DFT results

When ruthenium monoboride (RuB) (Immm) is calculated with GAM (remark: doubtful: it includes the strain energy of another functional's geometry), the enthalpy of formation is -0.35 eV/atom.
When BaVN₃ (Cmcm) is calculated with PET-OMat-S (machine-learned potential), the enthalpy of formation is -0.89 eV/atom.
We ran r²SCAN+rVV10 on Ni₅O₈ (C2/m) (remark: not the ground state) and found that its enthalpy of formation is -1.07 eV/atom.
We ran SevenNet-0 (machine-learned potential) on Nb₂MoWS₆Se₂ (P1) (remark: doubtful: it includes the strain energy of another functional's geometry) and found that its enthalpy of formation is -0.89 eV/atom.
We ran r²SCAN+rVV10 on BaNiGa₂ (Cmcm) (remark: doubtful: it includes the strain energy of another functional's geometry) and found that its enthalpy of formation is -0.48 eV/atom.
When a 2D sheet of RhPoAt (C2/m) (1 ML) is calculated with r²SCAN+D3(BJ)-ATM+SOC (remark: doubtful: it includes the strain energy of another functional's geometry), the enthalpy of formation is -0.03 eV/atom.
When Ta₂SiGe₃ (Amm2) is calculated with SCAN+rVV10 (remark: doubtful: it includes the strain energy of another functional's geometry), the enthalpy of formation is -0.25 eV/atom.
When Li₅Sc₃ (Cmmm) is calculated with r2SCAN meta-GGA, the enthalpy of formation is 0.23 eV/atom.
We ran SOGGA on WAlO₄ (C2/m) and found that its enthalpy of formation is -2.51 eV/atom.
When Ru₃Co₃Rh₂ (Pmm2) is calculated with GGA-PBEsol, the enthalpy of formation is 0.07 eV/atom.
When Ta₅Ru₇ (P3̄m1) is calculated with GGA-PBEsol, the enthalpy of formation is -0.12 eV/atom.
We ran MACE-MPA-0 (machine-learned potential) on ZrTiSe₂S₂ (P2/m) (remark: doubtful: it includes the strain energy of another functional's geometry) and found that its enthalpy of formation is -1.30 eV/atom.
We ran r²SCAN+rVV10 on MoRu₂Ni (Imm2) (remark: doubtful: it includes the strain energy of another functional's geometry) and found that its enthalpy of formation is 0.09 eV/atom.
When YNiAl₄Ge₂ (R3̄m) is calculated with GGA-PBEsol, the enthalpy of formation is -0.52 eV/atom.
When a 2D sheet of CoAlCl₆ (C2) (1 ML) is calculated with r²SCAN+rVV10, the enthalpy of formation is -1.36 eV/atom.
We ran r2SCAN meta-GGA on Ti₅WZn₂ (I4/mmm) and found that its enthalpy of formation is -0.11 eV/atom.